At the PBEsol level, orthorhombic Li2TaNbO6 [Amm2, No. 38] (ε_biax = +1.5% in the (100) plane) shows a maximum first-shell bond length around niobium of 1.976 Å and a perpendicular strain ε⊥ along the (100) normal of -0.728 %.
According to r2SCAN, Nb4AsP3 [Pmm2] (-2% biaxial strain in the (001) plane) has a maximum first-shell bond length around niobium of 2.608 Å and a perpendicular strain ε⊥ along the (001) normal of 1.929 %.
According to r2SCAN, AlNbO4 [Pbcn] (+1.2% biaxial strain in the (001) plane) has a maximum first-shell bond length around niobium of 2.120 Å and a perpendicular strain ε⊥ along the (001) normal of -1.031 %.
According to PBEsol, monoclinic Ta3Nb3AsP5 [Cm, No. 8] (uniaxial strain ε = -3.6% along [001]) has a maximum first-shell bond length around niobium of 2.578 Å and a strain averaged over the two transverse directions of 1.265 %.
According to rev-vdW-DF2, orthorhombic NbWMo2S8 [Pmm2, No. 25] (uniaxial strain ε = -1% along [010]) has a maximum first-shell bond length around niobium of 2.455 Å and a strain averaged over the two transverse directions of 0.042 %.
According to PBE, monoclinic YNbPtZn [Pm, No. 6] (ε_biax = +1% in the (001) plane) has a maximum first-shell bond length around niobium of 3.447 Å and a perpendicular strain ε⊥ along the (001) normal of -1.199 %.
According to LDA, orthorhombic TaNbO5 [Pmn2_1, No. 31] (ε_biax = -1.5% in the (001) plane) has a maximum first-shell bond length around niobium of 2.235 Å and a perpendicular strain ε⊥ along the (001) normal of 1.299 %.
According to PBEsol, orthorhombic Nb2O5 [Pmm2, No. 25] (ε_biax = -1% in the (010) plane) has a maximum first-shell bond length around niobium of 2.290 Å and a perpendicular strain ε⊥ along the (010) normal of 0.650 %.